ZnO:Mg (33.3 cat%), layered hexagonal structure with the layers fixed flat, epitaxially strained to the (0001) plane of the wurtzite phase at +2% biaxial strain, single Zn32Mg16O48 SQS by HSE06 on r2SCAN+rVV10 geometries (remark: not checked against measurements) -> valence-band maximum (VBM) position vs. that of the WZ film, with energies lined up at the anions 0.15 eV, E_CBM − E_CBM(wurtzite film), aligned at the anions 0.47 eV
surface reaction Co(CH2CHCH2)(CO)3_ads → Co(CH2CHCH2)(CO)2_ads + CO_ads on CoSi2(111), Si termination by harmonic transition-state theory on r2SCAN+rVV10//rev-vdW-DF2 (remark: the same calculation in rev-vdW-DF2 missed its lab check on barriers) -> log10(k_rev/s⁻¹) at 300 °C, per site at unit coverages -6.5, log10 of the fraction of gas-phase collisions with the surface that lead to reaction at 300 °C -1.9
alpha-quartz SiO2 in P3221, Sn on Si's site next to interstitial F, charge -1 by r2SCAN (remark: such values missed their lab check) -> O 1s binding energy shift relative to defect-free bulk in the initial-state approximation (single atom 3.7 Å from the defect centre) -0.81 eV, Si 2p binding energy shift relative to defect-free bulk in the initial-state approximation (single atom 4.1 Å from the defect centre) -1.13 eV
fluorinated wurtzite ZnO(10-10), with 11.9 F per nm², ligand transfer F* + Si(CH3)3(NMe2) → NMe2* + SiF(CH3)3, which hands NMe2 to a top Zn atom (originally bonded to 4 F and 1 O), 1.34 nm² cell by rev-vdW-DF2//r2SCAN+rVV10 (remark: not checked against measurements; includes a rearrangement after desorption; its electronic state is in doubt; the path was followed in a higher electronic state; the surface is metastable, as it has a lower form) -> product desorption energy -0.47 eV
L12 PtCu3, r2SCAN lattice parameters and atomic positions by r2SCAN+SOC -> Sharvin conductance per unit area through the (001) plane 0.798 ×10¹⁵ S/m², Sharvin conductance per unit area through the (110) plane 0.859 ×10¹⁵ S/m², Sharvin conductance per unit area through the (111) plane 0.874 ×10¹⁵ S/m²
single Co adatom on Al(1 ML, pseudomorphic)/Ru(0001) by RPBE (remark: not checked against measurements; functionals disagree on its spin; the added element's arrangement is assumed) -> lowest-barrier direction's hop activation energy 0.197 eV
outward diffusion of O at the Si-terminated MnP-type RhSi(011) surface, axes b < a < c, 1.3 O atoms/nm², from its most stable site 2.15 to 4.3 Å deep to that up to 2.15 Å deep by r2SCAN+rVV10 + harmonic transition-state theory on rescaled rev-vdW-DF2 geometries and vibrations (remark: not checked against measurements; a whole plane shifted sideways, so it may depend on the slab's size) -> rate constant at 200 °C expressed as log₁₀(k/s⁻¹) 10.9, rate constant at 300 °C expressed as log₁₀(k/s⁻¹) 11.3, rate constant at 400 °C expressed as log₁₀(k/s⁻¹) 11.5
pristine MgO (100) facet, C atom (bonded to 2 H, O and C) of intact adsorbed EtOH, areal coverage of 0.71 per square nanometer by r2SCAN ΔSCF on r2SCAN+rVV10 geometries -> C 1s core-electron binding energy (CEBE) from the adsorbate-free substrate's vacuum level on a scale anchored to one measured line 291.34 eV
the gas-phase ion-pair formation e⁻ + Hdmap → CH2NMe2⁺ + CH3CHOH⁻ + e⁻, parent molecule: 1-dimethylamino-2-propanol by B2GP-PLYP-D3(BJ)//ωB97X-D3(BJ) (remark: not checked against measurements) -> thermodynamic threshold energy at 0 K 9.11 eV
gaseous Ta(NMe2)2⁻, triplet, anion of: bis(dimethylamido)tantalum by PBE0-D3(BJ)//ωB97X-D3(BJ) (remark: the singlet is spin-contaminated, so the true gap is probably about twice this) -> electronic energy difference (singlet minus triplet) 0.22 eV
pristine Mo(110), reaction InMe3 → InMe2* + Me* (InMe3 = trimethylindium) at a full inhibitor layer of butanethiol (bound by BuSH → C4H9S* + ½ H2; 5.9 per nm²), less one molecule per cell,, 1.54 nm² surface unit cell by rev-vdW-DF2//r2SCAN+rVV10 (remark: not checked against measurements; other bonds change too; the inhibitors move aside, over an unknown barrier) -> reaction energy from the separated reactants to the adsorbed products -1.33 eV
chlorine-on-oxygen substitutional defect in InGaZnO4 (amorphous, 270 K/ps cooling), at an O position whose bonds measured 1.90 and 2.04 Å to Ga and 2.12 and 2.30 Å to In before the defect was created by HSE06 (relaxed in HSE06) (remark: a learned potential made the glass; not checked against measurements; one site in one model; includes a lasting rearrangement of the glass) -> reaction energy E_r for occupying the vacant O site from ½Cl2 (charge state going from 0 to +1, electron chemical potential at the CBM, negative if downhill) -1.50 eV, reaction energy E_r for occupying the vacant O site from ½Cl2 (charge state going from +2 to +1, electron chemical potential at the CBM, negative if downhill) -0.46 eV
amorphous Cu65N35, melt-quenched by r2SCAN on PBEsol geometries (remark: some light atoms bonded to each other; partly a metal with trapped N2 molecules; its elements have begun to separate, so it may depend on the cell's size; not fully relaxed; a learned potential made the glass) -> rough relative contribution of copper to the PDOS at the Fermi level 82 %, rough relative contribution of nitrogen to the PDOS at the Fermi level 18 %
beta-Si3N4 (0001) with 6.0 OH and 6.0 NH groups per nm², bis(ethylcyclopentadienyl)ruthenium adsorbed, 1.50 nm² surface unit cell by rev-vdW-DF2//r2SCAN+rVV10 (remark: not checked against measurements; the slab has a lower form) -> molecular adsorption energy (negative if bound) -0.77 eV
OH-covered wurtzite CoO(0001) (5.7 bridging OH/nm²) as a model for the native oxide on Co, H2O adsorbed on a full inhibitor layer of acetylacetone (enol) (bound by Hacac + OH* → C5H7O2* + H2O; 2.8 per nm²), 1.40 nm² surface unit cell by optB88-vdW//r2SCAN+rVV10 (remark: r2SCAN+rVV10 missed its lab check on layers' densities and losses; includes a rearrangement of the surface; this method nearly closes the oxide's gap) -> molecular adsorption energy (negative if bound) -1.10 eV
single Ir atom on suspended pristine graphene, 6% biaxial tension applied by r2SCAN+rVV10 (remark: not checked against measurements) -> barrier to cross the sheet from its landing position 2.45 eV
gas-phase dissociative ionization e⁻ + SnMe3(OPh) → SnMe2(OPh)⁺ (rearranged) + CH3 + 2 e⁻ by PBE0-D3(BJ)//ωB97X-D3(BJ) (remark: not checked against measurements) -> thermodynamic threshold energy at 0 K 9.31 eV
gas-phase dissociative electron attachment e⁻ + AsMe3 → AsMe2 + CH3⁻ by ωB97M-V//ωB97X-D3(BJ) (remark: not checked against measurements) -> thermodynamic threshold energy at 0 K 2.69 eV
Ni_6 supported on CH3-passivated Si(111), every top-layer Si atom capped by a single CH3, before reaction with the surface by HSE06+D3(BJ)//r2SCAN+rVV10 (remark: the same calculation in r2SCAN+rVV10 missed its lab check; may include a change of the surface itself; an atom lies within the surface; a larger cell may hold a lower, longer shape; rests on an intact structure that is metastable against reacting with the surface; the flat form isn't level) -> energy of the heaped or upright form less the flat-lying form 0.20 eV
a free-standing (011) film of 8 cation layers cut from polar orthorhombic (Pca21) Hf0.5Zr0.5O2, polar axis c, Hf and Zr in alternate planes, with 3 NH3 taken up on each face per 37 Å² cell by r2SCAN+rVV10 (remark: not checked against measurements) -> interlayer relaxation between cation layers 7 and 8 relative to the bulk (numbered from the positive polar surface) -5.3 %
amorphous mixed oxide of indium, gallium and zinc in the atomic proportions 1:2:1, In atom (bonded to 5 O; 3.75 Å from the defect) at an O vacancy (charge +2; the missing O was bonded to 1 In and 2 Ga; nearest metals In at 1.8 Å, Ga at 1.9 Å, Ga at 2.2 Å, Ga at 3.5 Å and Zn at 3.7 Å) by LAK on r2SCAN geometries (remark: such values missed their lab check, which had only other elements; a learned potential made the glass; includes a lasting rearrangement of the glass) -> indium-115 quadrupolar coupling C_Q -176 MHz
Ruddlesden-Popper form of Sr2TiO4, pseudomorphic (001) layer on LaNiO3, I4/mmm symmetry by r2SCAN+rVV10 (remark: not checked against measurements) -> effective coordination number of Ti 5.9, maximum Ti displacement from the ideal position 0.00 angstrom, maximum O displacement from the ideal position 0.04 angstrom
bare a-Al2O3 slab, top Al atom (originally bonded to 3 O) carrying 1 CF3COO (the surface has 1 H on its O atoms), surface unit cell of 1.11 nm² by r2SCAN+rVV10 (remark: one patch of a glass that a learned potential made) -> atomic charge of Al from Bader analysis 2.58 e, overall QTAIM (Bader) charge of the ligands -0.90 e, outward displacement of the Al atom 0.13 angstrom, d_min(Al–surface) 1.71 angstrom, number of surface bonds retained by the Al atom 3
a-HfO2 (6.7 OH/nm²), surface O atom (bonded to H, and to C of the adsorbate; donating an H bond to O; 0.5 Å above the adsorbate-free surface's top heavy atom) beside reacted CO2 (turned into CHO3 (with OH from the slab, on Hf)), areal coverage of 0.84 per square nanometer by r2SCAN on r2SCAN+rVV10 geometries (remark: one small patch, and a learned potential made the glass; other products may be lower) -> Bader charge on O in the ground state -1.26 e, Bader charge on O in the core-hole state, including the charge of the hole -0.74 e